grain boundary diffusion of Cu along the Σ7 (321)[-111] symmetric tilt boundary in fcc Ir / PBEsol (remark: the same calculation in r2SCAN missed its lab check) / energy of Cu in the substitutional position above its ground-state configuration there 0.00 eV / energy of the Cu_Ir–v_Ir pair above the most favourable Cu configuration there 1.37 eV / interstitial or interstitialcy Cu defect energy, with the most stable Cu state there as zero 0.90 eV